DFT results

Compound  Symmetry  System  Theory  Remark  Result
Mg2Zn2S3Se  R3m  Cu substituting for Zn (next to 4 S), 1 in 8  r²SCAN  -  substitution energy E$_{sub}$ 2.02 eV
rhombohedral NiCuF$_6$  R-3  -  vdW-DF-cx  -  calculated E$_{gap}$ 0.00 eV
orthorhombic ScTa$_5$Nb$_3$  Imm2  -  r2SCAN+D3(BJ)+SOC  -  density of states within about 0.4 eV of the Fermi energy 1.308 states/eV per atom
scheelite SrWO4  I41/a  Se substituting for W, 1 in 4  r²SCAN  -  unit-cell edge length a 5.402 Å; cell length c 12.00 Å; ⟨d$_{NN}$⟩ (dopant site, 4-fold coordination) 1.661 Å; atomic volume change ΔΩ/Ω$_0$ -1.042 %
monoclinic SbGaTe$_3$  P2$_1$/m  2D form, number of layers: 2  HSEsol  -  electron affinity 4.46 eV
tetragonal Ti$_4$AuGa$_3$  P4/mmm  Ge atom occupying a Ga lattice site (Ge$_{Ga}$) (site 2 of 2), substituted fraction x = 1/12  PBEsol  -  substitution energy E$_{sub}$ -0.09 eV
monoclinic NaAgF$_2$(100)  C2/m  slab thickness = 10.9 Å  LDA  doubtful: it includes the strain energy of another functional's geometry  surface energy per unit area 0.31 J m-2
Nb5Te  Cmmm  (010) surface, 13.7 Å film  r2SCAN+SOC  -  density of states within about 0.2 eV of the Fermi energy 0.873 states/eV per atom